DFT results

ZrNiSb(112) slab (Pnma), ISPIN = 1 / r2SCAN / E$_{surf}$: 1.31 J/m2
Rb2MgZn2Si2H10 (C2/m), (11-1) surface / r2SCAN (remark: perhaps lowered by a distortion) / E$_{surf}$: 0.21 J/m2
TiZnGa$_2$(111) slab (P4/mmm) / r2SCAN / E$_{surf}$: 1.23 J/m2
TaNi$_2$Be(11$\bar{2}$2) slab (P6$_3$/mmc), ISPIN = 1 / PBEsol / E$_{surf}$: 2.91 J/m2
In2GaAlAs4 (R3m), (11-23) surface / r2SCAN+rVV10 / E$_{surf}$: 0.89 J/m2
Y$_2$AuAlO$_5$(11$\bar{2}$0) slab (P$\bar{6}$m2) / r2SCAN / E$_{surf}$: 0.92 J/m2
BaMgI4 (I41/a), (001) surface / r2SCAN+rVV10 / E$_{surf}$: 0.24 J/m2
ordered Ta$_{1.5}$Nb$_{0.5}$Si(110) slab (Cmmm) / r2SCAN / E$_{surf}$: 2.61 J/m2
copper(II) metavanadate(010) slab (P$\bar{1}$) / r2SCAN / E$_{surf}$: 0.24 J/m2
K$_2$AgSbS$_3$(110) slab (P2$_1$3) / r2SCAN+rVV10 / E$_{surf}$: 0.36 J/m2
Cu7Ag (Pmmm), (111) surface / r2SCAN / E$_{surf}$: 1.48 J/m2
Sc$_5$Rh$_2$(310) slab (C2/c) / r2SCAN / E$_{surf}$: 1.41 J/m2
Zn$_2$Ge$_3$O$_8$(110) slab (P4$_3$32) / r2SCAN / E$_{surf}$: 1.24 J/m2
alpha-YPS(01$\bar{1}$) slab (P$\bar{1}$) / r2SCAN / E$_{surf}$: 1.19 J/m2
LiTa$_4$B$_5$(130) slab (Cmcm) / r2SCAN / E$_{surf}$: 2.76 J/m2
barium metatantalate(111) slab (Fm$\bar{3}$m) / r2SCAN (remark: may be polar) / E$_{surf}$: 2.20 J/m2
CsW$_3$Te$_3$(12$\bar{3}$0) slab (P6$_3$/m) / r2SCAN+rVV10 / E$_{surf}$: 0.32 J/m2
BaSrBiTaO$_6$(11$\bar{2}$) slab (Pc) / r2SCAN / E$_{surf}$: 0.73 J/m2
Zn$_{26}$PdO$_{27}$(100) slab (I4/mmm) / r2SCAN / E$_{surf}$: 1.06 J/m2
Mg$_6$Rh$_5$Au(132) slab (Cmmm) / r2SCAN / E$_{surf}$: 1.61 J/m2
Li$_4$Ir$_3$Al$_5$(100) slab (Imm2) / r2SCAN / E$_{surf}$: 1.44 J/m2
Ho$_6$ScSe$_8$(100) slab (Fm$\bar{3}$m) / r2SCAN / E$_{surf}$: 0.58 J/m2
CaTb$_2$S$_4$(213) slab (I$\bar{4}$2d) / r2SCAN (remark: perhaps lowered by a distortion) / E$_{surf}$: 0.80 J/m2
ullmannite-type IrSbSe (P213), (201) surface / r2SCAN+rVV10 / E$_{surf}$: 1.70 J/m2
TlAg31S16 (Imm2), (001) surface / r2SCAN / E$_{surf}$: 0.25 J/m2
orthorhombic perovskite NdCuO$_3$(110) slab / r2SCAN / E$_{surf}$: 1.58 J/m2
Sr$_5$Ca$_2$Mg$_4$O$_5$N$_4$(11$\bar{2}$0) slab (R3m) / r2SCAN / E$_{surf}$: 1.44 J/m2
CaAlCrO4 (P-1), (010) surface / r2SCAN / E$_{surf}$: 1.11 J/m2
CaTa$_2$O$_4$(0001) slab (P$\bar{6}$m2) / r2SCAN (remark: may be polar) / E$_{surf}$: 1.92 J/m2
diiron trioxide(010) slab (Pbcn) / r2SCAN / E$_{surf}$: 1.08 J/m2 [measured: Fe2O3 (R-3c): mean surface energy 1.357 J/m²]
Ba$_2$RhH$_6$(103) slab (I4/mmm) / r2SCAN / E$_{surf}$: 0.47 J/m2
NbFeAs(111) slab (F$\bar{4}$3m), ISPIN = 1 / r2SCAN (remark: may be polar) / E$_{surf}$: 2.17 J/m2